Computed values

Experimentally, Ga0.75Al0.25As (alloy, F-43m) has a band gap of 1.81 eV (film, 300 K, direct, reflectivity). luzonite Ga0.75Al0.25As was studied in HSE, where its computed lowest direct bandgap equals 1.66 eV and its computed E_g (with SOC) equals 1.55 eV.
Within HSE, MoAsTe2 (P-3m1, #164) is found to have a computed lowest direct bandgap of 1.39 eV and a computed E_g (with SOC) of 0.95 eV.